r2SCAN+U predicts that K3Ni2Cl2F5 [I4/mmm, no. 139] has a largest local moment of 1.72 μB, a spontaneous magnetization of 0.00 T and an energy change from FM to the most stable non-FM ordering of -53 meV per magnetic atom.